DFT results

With HISS, we obtain for oxygen vacancy near the a-HfO2/a-Al2O3 interface (3.0 Å into the amorphous Al2O3 from interface 1, at a site bonded to 3 Al) (remark: one site in one model; a metastable level in HSE06; the glass itself may hold the carrier; not converged with the cell's size; a lower structure may be missing; the same calculation in HSE06 missed its lab check) a +2/+1 trap level above the valence band edge of amorphous HfO2 of 5.38 eV.
With TASK, we obtain for V_O + N near the interface of a-HfO2 on a-SiO2 (1.2 Å into the amorphous HfO2 from interface 1) (remark: one site in one model; a metastable level in HSE06; the same calculation in HSE06 missed its lab check) a 0/-1 trap level above the valence band edge of amorphous HfO2 of 1.27 eV.